crystal	space group	method	remark	calculated band gap [eV]	lab value
S	P3221	LDA	doubtful: it relaxed to a cell whose proportions differ from the given one's by over 8%	1.2	S (orthorhombic, Fddd): band gap 2.6 eV